| crystal | functional | remark | result |
|---|---|---|---|
| dissociation of adsorbed AlH(CH3)F into AlH(CH3)* and F* on Al-terminated RuAl(100) | rev-vdW-DF2 | - | dTS(Al-F), breaking bond 3.26 Å; magnitude of the imaginary vibrational wavenumber at the saddle point, slab kept rigid 96 1/cm; q_Bader(ads) at the TS -0.63 e; ΔE_ZPE‡ for the forward reaction -0.04 eV |
| AlH(CH3)F* → AlH(CH3)* + F* on Al/Rh-terminated RhAl(110) | rev-vdW-DF2 | the saddle has no imaginary mode on a rigid slab | dTS(Al-F), breaking bond 3.17 Å; q_Bader(ads) at the TS -0.01 e; ΔE_ZPE‡ for the forward reaction -0.03 eV |
| F-transfer step from adsorbed AlF3 to the Mo(321) surface, AlF3* → AlF2* + F* | rev-vdW-DF2 | - | dTS(Al-F), breaking bond 2.63 Å; magnitude of the imaginary vibrational wavenumber at the saddle point, slab kept rigid 106 1/cm; q_Bader(ads) at the TS -0.69 e; ΔE_ZPE‡ for the forward reaction -0.02 eV |
| Al(CH3CH(CH2)CH3)F2* → Al(CH3CH(CH2)CH3)F* + F* on the Al-terminated γ-TiAl(110) surface | rev-vdW-DF2 | - | dTS(Al-F), breaking bond 3.30 Å; magnitude of the imaginary vibrational wavenumber at the saddle point, slab kept rigid 117 1/cm; q_Bader(ads) at the TS -1.52 e; ΔE_ZPE‡ for the forward reaction -0.03 eV |
| F-transfer step from adsorbed AlH2F to the W(110) surface, AlH2F* → AlH2* + F* | rev-vdW-DF2 | - | dTS(Al-F), breaking bond 3.17 Å; magnitude of the imaginary vibrational wavenumber at the saddle point, slab kept rigid 75 1/cm; q_Bader(ads) at the TS -0.40 e; ΔE_ZPE‡ for the forward reaction -0.03 eV |
| Al(CH3CH(CH2)CH3)2F* decomposition to Al(CH3CH(CH2)CH3)2* + F* on the Al termination of Al3Ta(110) | rev-vdW-DF2 | - | dTS(Al-F), breaking bond 2.52 Å; magnitude of the imaginary vibrational wavenumber at the saddle point, slab kept rigid 58 1/cm; q_Bader(ads) at the TS -0.94 e; ΔE_ZPE‡ for the forward reaction -0.03 eV |
| Al(CH3)F2* → Al(CH3)F* + F* on Al/Ir-terminated IrAl(110) | rev-vdW-DF2 | - | dTS(Al-F), breaking bond 3.06 Å; magnitude of the imaginary vibrational wavenumber at the saddle point, slab kept rigid 82 1/cm; q_Bader(ads) at the TS -0.37 e; ΔE_ZPE‡ for the forward reaction -0.03 eV |
| dissociation of adsorbed Al(CH3)F into Al(CH3)* and F* on Al-terminated Al3Ti(110) | rev-vdW-DF2 | - | dTS(Al-F), breaking bond 2.70 Å; magnitude of the imaginary vibrational wavenumber at the saddle point, slab kept rigid 90 1/cm; q_Bader(ads) at the TS -0.96 e; ΔE_ZPE‡ for the forward reaction -0.02 eV |